Computed values

Within PBEsol ΔSCF on r²SCAN+rVV10 geometries, a surface N atom (bonded to 2 Si, and to Hf of the adsorbate; 1.5 Å below the adsorbate-free surface's top heavy atom) beside the adsorbed product of the step N-H* + HfI4 → N-HfI3* + HI on (0001) face of beta-Si₃N₄ bearing 6.0 NH₂ and 6.0 NH species per square nanometre (surface coverage 0.67 nm⁻²) (remark: its lab check passed, but had no case like this; the product may have lower forms) is found to have a binding energy Eb of the nitrogen 1s level with respect to the vacuum level of the surface without adsorbates (calibrated to one measured line) of 400.10 eV and a N 1s binding energy shift relative to the substrate peak of -0.45 eV.

Within HSE06 ΔSCF on r²SCAN+rVV10 geometries, an N atom (in Cl2H3HfN2; bonded to 2 H, N and Hf) of the adsorbed product of the step O-HfCl3* + N2H4 → O-HfCl2(NHNH2)* + HCl (earlier: HfCl4 binds at O-H and loses Cl as HCl) on α-cristobalite SiO2(101) with 4.9 single silanols per nm² (coverage 0.61 per nm²) (remark: its lab check passed, but had no case like this; the product may have lower forms) is found to have a binding energy Eb of the nitrogen 1s level with respect to the vacuum level of the surface without adsorbates (calibrated to one measured line) of 406.72 eV.